Calculated properties

Q: What does DFT (r2SCAN) give for a (112)-oriented monoclinic Zr5O2 surface in C2/c?
A: The work function is 3.64 eV.

Q: What does DFT (r2SCAN) give for a (101)-oriented tetragonal Ta5Ge3 surface in I4/mcm?
A: The work function is 4.22 eV.

Task: estimate the DFT (LDA) result for the (150) surface of Hf2CuGe4 in Cmcm.
Answer: work function 4.73 eV

Task: estimate the DFT (r2SCAN) result for a (110)-oriented tetragonal La5AsS4 surface in I4/mmm.
Answer: work function 2.23 eV

Task: estimate the DFT (r2SCAN) result for a (111)-oriented tetragonal BaHg2Sn2 surface in P4/nmm.
Answer: work function 3.63 eV

Task: estimate the DFT (r2SCAN) result for a (121)-oriented orthorhombic Sc3Cu surface in Pnma.
Answer: work function 3.39 eV

Q: What does r2SCAN+rVV10 give for the (100) surface of ScRh4In3 in I4/mmm?
A: The work function is 4.63 eV.

Q: What does DFT (PBEsol) give for a (013)-oriented orthorhombic Ca2MgPd2 surface in Immm?
A: The work function is 3.25 eV.

Q: What does DFT (r2SCAN) give for the (311) surface of FePt5Ga2 in Cmmm?
A: The work function is 4.89 eV.

Task: estimate the DFT (r2SCAN) result for a (103)-oriented orthorhombic Hf2Sn surface in Pnma.
Answer: work function 3.90 eV

Q: What does DFT (r2SCAN) give for the (111) surface of Er3TlS in Pnma?
A: The work function is 2.99 eV.

Q: What does DFT (r2SCAN) give for a (31-2)-oriented monoclinic Sc3Zr2N4 surface in C2/m?
A: The work function is 2.82 eV.

Task: estimate the DFT (r2SCAN) result for the (101) surface of L10 MnGa in P4/mmm.
Answer: work function 4.54 eV

Q: What does DFT (r2SCAN) give for a (111)-oriented orthorhombic Pt3Ge2 surface in Cmcm?
A: The work function is 5.04 eV.

Task: estimate the DFT (r2SCAN) result for a (001)-oriented tetragonal Zr3Ir surface in I-42m.
Answer: work function 3.22 eV

Task: estimate the r2SCAN+rVV10 result for a (100)-oriented tetragonal KBa4O5 surface in I4/m.
Answer: work function 3.24 eV

Task: estimate the DFT (r2SCAN) result for the (110) surface of B2 ScMg in Pm-3m.
Answer: work function 3.80 eV

Task: estimate the DFT (r2SCAN) result for the (10-10) surface of Y7Rh3 in P63mc.
Answer: work function 2.89 eV

Task: estimate the DFT (r2SCAN) result for the (011) surface of HfTaRe in Imma.
Answer: work function 3.02 eV

Task: estimate the DFT (PBEsol) result for the (40-1) surface of LaCu2In2 in C2/m.
Answer: work function 3.86 eV

Q: What does DFT (r2SCAN) give for a (101)-oriented monoclinic Sc5SiSe5 surface in C2/m?
A: The work function is 3.87 eV.

Q: What does DFT (r2SCAN) give for a (10-11)-oriented trigonal V2Mn3Al surface in P-3m1?
A: The work function is 3.84 eV.

Task: estimate the DFT (PBEsol) result for the (101) surface of CaCu2Si2 in I4/mmm.
Answer: work function 2.83 eV

Task: estimate the DFT (PBEsol) result for a (012)-oriented orthorhombic SrCoGa4 surface in Pmma (nonmagnetic calculation).
Answer: work function 3.82 eV

Q: What does DFT (r2SCAN) give for a (221)-oriented cubic CrRh3 surface in Pm-3m?
A: The work function is 4.55 eV.

Task: estimate the DFT (r2SCAN) result for a (100)-oriented tetragonal Sc4CoPt surface in I422.
Answer: work function 2.58 eV

Q: What does DFT (r2SCAN) give for a (10-10)-oriented Zr2TlN MAX phase surface?
A: The work function is 3.63 eV.

Task: estimate the r2SCAN+rVV10 result for a (100)-oriented tetragonal Th2Rh2Cd surface in P4/mbm.
Answer: work function 3.75 eV

Q: What does DFT (r2SCAN) give for the (0001) surface of Zr2Se in P63/mmc?
A: The work function is 4.85 eV.

Q: What does DFT (r2SCAN) give for a (131)-oriented orthorhombic Hf2Zn3 surface in Cmcm?
A: The work function is 4.24 eV.

Task: estimate the r2SCAN+rVV10 result for a (100)-oriented cubic BiNiTe surface in P213 (nonmagnetic calculation).
Answer: work function 4.44 eV

Task: estimate the DFT (r2SCAN) result for a (110)-oriented cubic Sc6Al2N surface in Fm-3m.
Answer: work function 3.38 eV